Calculated properties

Task: estimate the DFT-LDA result for Ba<sub>2</sub>NCl (space group R-3m).
Answer: V/N 26 Å³ per atom

Q: What does optB86b-vdW give for Ba<sub>2</sub>VO<sub>4</sub> (space group I4/mmm)?
A: The density of electronic states g(E) within roughly 0.2 eV on either side of the Fermi level is 0.403 states/eV per atom, the spin polarization near the Fermi level is 83.13 % and the largest single-site spin moment (m<sub>max</sub>) is 0.718 μB.